amorphous Al2O3 with 7.2 OH per nm², loss peak (mostly the O-H stretch of hydrogen-bonded OH bonded to three Al) in the infrared difference spectrum (after less before, reacting groups only, field normal to the surface, 20 cm-1 line width) of the step O-H* + HfCl4 → O-HfCl3* + HCl, 1.1 nm² cell by r²SCAN+rVV10 (remark: such values missed their lab check in r2SCAN+rVV10; one small patch, and a learned potential made the glass; other bonds also changed, which the equation doesn't show; the product may have lower forms) → harmonic wavenumber 2180 cm-1
pristine Al(110) after an uptake of 17.8 F atoms nm⁻², recoil ejection of F from the surface, 10.02 eV F recoil perpendicular to and away from the surface, outermost site, 2 F–Al surface bonds, cell area 0.90 nm², 0 K, one run by r²SCAN molecular dynamics (remark: the fragment may still share charge with the slab where its flight was stopped) → force pulling the F back (at 5.48 fs) 4.30 eV/Å, force pulling the F back (at 11.65 fs) 4.03 eV/Å, force pulling the F back (at 17.64 fs) 3.01 eV/Å, force pulling the F back (at 26.08 fs) 2.07 eV/Å, force pulling the F back (at 36.04 fs) 1.37 eV/Å, force pulling the F back (at 45.6 fs) 0.81 eV/Å
cubic CdTe, Bi-for-Cd substitution (Bi_Cd), charge +1, atom: Cd with 4 Te at 2.82 to 2.88 Å, 4.7 Å from the defect by r²SCAN ΔSCF (remark: such values missed their lab check, which had only other elements) → core-level Cd 3d binding-energy shift (relative to the perfect crystal) 0.28 eV, initial-state part of the Cd 3d shift (relative to the perfect crystal) 0.30 eV, final-state (screening) part of the Cd 3d shift (relative to the perfect crystal) -0.02 eV
monoclinic ZrO2, Ir-for-Zr substitution (Ir_Zr), charge +1, spin 1, about C1 symmetry, nucleus: Zr with 7 O at 2.04 to 2.27 Å, 3.21 Å from the atom with the most spin by PBEsol on HSE06 geometries (remark: the ground state is unsure) → net spin on the atom (in its Voronoi cell) 0.006 electrons
beta-Si3N4, B–vacancy complex (B_Si–V_N), N site in a shell of 3 Si, mean radius 1.73 Å, charge states 0 and -1 with net moments of 0 μB and 1 μB respectively by r²SCAN (remark: one charge is never the lowest (negative U); such energies were too low in their lab check) → vertical emission energy if radiative (electron capture at charge 0) 0.08 eV, vertical photoionization energy (electron release from charge -1) 1.65 eV, vertical emission energy if radiative (hole capture at charge -1) 3.34 eV, vertical photoionization energy (hole release from charge 0) 4.91 eV
gallium zinc oxide (amorphous, 5 Ga per 1 Zn), hydroxyl's O at interstitial H (charge +1) by r²SCAN ΔSCF (remark: a learned potential made the glass; without the cell's charged background, about 0.2 eV higher per unit of positive charge; some sites include a lasting rearrangement of the glass) → core-level O 1s binding-energy shift (relative to its element's mean in the defect-free film, mean over 33 sites) 1.42 eV, core-level O 1s binding-energy shift (relative to its element's mean in the defect-free film, lowest of 33 sites) 0.62 eV, core-level O 1s binding-energy shift (relative to its element's mean in the defect-free film, highest of 33 sites) 2.41 eV, core-level O 1s binding-energy shift (relative to its element's mean in the defect-free film, mean over the 24 sites where it's bonded to 2 Ga) 1.47 eV, core-level O 1s binding-energy shift (relative to its element's mean in the defect-free film, mean over the 3 sites where it's bonded to 2 Ga and 1 Zn) 1.30 eV, core-level O 1s binding-energy shift (relative to its element's mean in the defect-free film, mean over the 4 sites where it's bonded to 1 Ga and 1 Zn) 1.17 eV
Mo(110)-(2×1) with 0.5 ML of O in threefold hollow sites, C atom (bonded to 2 F, and to 2 Mo of the surface) of intact adsorbed CF2, at a coverage of 0.89/nm² by r²SCAN ΔSCF on r²SCAN+rVV10 geometries (remark: its lab check passed, but had no case like this) → core-level C 1s binding energy (from the Fermi level, calibrated to one measured line) 286.01 eV
silicon (100) surface in the 2×1 reconstruction with one hydrogen atom at each end of every dimer, etch step (*Si)2(*SiH)SiF + HF(g) + H2O(g) → (*Si)(*SiH)SiF2 + *SiH + H2O(g) (HF breaking the Si-Si back bond, with H2O as the proton's relay; doped with P; P in place of a subsurface Si, two bonds from the site), simulation cell of 1.18 nm² by r²SCAN+rVV10 → lower bound on the transition state's imaginary frequency 685 cm-1
amorphous In-Ga-Zn-O (In:Ga:Zn = 1:4:1), O atom (bonded to 1 In and 2 Ga; 3.83 Å from the defect) at interstitial H (charge -1; as H on metal; nearest metals Ga at 1.6 Å, Ga at 2.1 Å, In at 3.1 Å, Ga at 3.3 Å and Ga at 3.4 Å) by r²SCAN (remark: not checked against measurements; a learned potential made the glass; usually not the lowest form at this charge; includes a lasting rearrangement of the glass; without the cell's charged background, about 0.2 eV higher per unit of positive charge; with the core hole its sign may differ) → initial-state O 1s binding-energy shift (relative to its element's mean in the defect-free film) 0.18 eV, initial-state O 1s binding-energy shift (relative to the same atom without the defect) 0.06 eV
NbSi2 (No. 180), Rh interstitial migration by RPBE on r²SCAN geometries (remark: not checked against measurements) → migration barrier (along [100]) 1.67 eV, migration barrier (in all three dimensions) 2.05 eV, solution energy at the highest saddle (against bulk Rh) 3.53 eV
cleavage of the Si–Ge bond by aqueous OH⁻ in the Si(GeH3)(SiH3)(OH)-GeH3 cluster model of SiGe, explicit solvation by 3 further H2O, 1 mol dm⁻³ etchant, by an associative mechanism by LC-ωPBE-D3(BJ)/SMD//B3LYP-D4 (remark: this method missed its lab check; ωB97M-V's barriers for Ge and SiGe are far above those from measured etch rates) → Gibbs energy barrier at 25 °C (largest rise from the reactants or any minimum reached first) 63.3 kJ/mol, log10 of the Eyring rate per bond in s⁻¹ (25 °C, 1 mol/L of etchant) 1.7
bare MgO(100), ligand transfer O* + MoF6 → O-MoF5* + F*, which hands F to a top Mg atom (originally bonded to 5 O), 1.41 nm² cell by transition-state theory on RPBE//r²SCAN+rVV10 (remark: not checked against measurements; a higher saddle may lie on the way; a lower path may exist; the path was followed in a higher electronic state) → log10 of the rate constant of crossing the barrier in s⁻¹ (from the adsorbed state, 150 °C) 0.9, log10 of the rate constant of crossing the barrier in s⁻¹ (from the adsorbed state, 250 °C) 3.4, log10 of the rate constant of crossing the barrier in s⁻¹ (from the adsorbed state, 350 °C) 5.2
WO3(001) (monoclinic phase, bare surface), ligand transfer O* + Hacac → O-H* + acac*, which hands acac to a top W atom (originally bonded to 5 O), surface area of 1.08 nm² per cell by HSE06-D3(BJ)//r²SCAN+rVV10 (remark: not checked against measurements; its electronic state is in doubt) → adsorption energy before reaction (negative if bound) -1.18 eV
Ge-N scission by HCl at an oxidized Ge nitride surface (aqueous, cluster model GeF3-NH2), extra explicit H2O: 3, etchant: 1 mol/L, preassociated, mechanism: associative by PBE0-D3(BJ)/SMD//B3LYP-D4 (remark: this method missed its lab check; in ωB97M-V/SMD it lies below a neighboring minimum, so is no barrier from that side) → Gibbs energy of the second transition state relative to the separated reactants (H transfer, 25 °C) -27.4 kJ/mol
zinc-blende ZnSe, Cl–H complex (Cl_Se–H_i), lowest-energy configuration for each charge state by HSE06 (remark: not checked against measurements) → relaxation volume (charge 0) 5.3 Å³, slope of the formation energy with tensile biaxial strain in the (001) plane (charge 0, minimum over orientations) -48 meV/%, slope of the formation energy with tensile biaxial strain in the (001) plane (charge 0, maximum over orientations) 45 meV/%, slope of the formation energy with tensile strain under uniaxial stress along [110] (charge 0, minimum over orientations) -24 meV/%, slope of the formation energy with tensile strain under uniaxial stress along [110] (charge 0, maximum over orientations) 51 meV/%
AlSc (No. 221), neutral Sc-site vacancy (V_Sc), Δμ_i ≤ 0 and vacancy E_f ≥ 0 as the only bounds on the rich limits, no limits from other compounds by optB86b-vdW on r²SCAN geometries (remark: not checked against measurements) → formation energy (Sc-rich) 1.15 eV, formation energy (Al-rich) 0.20 eV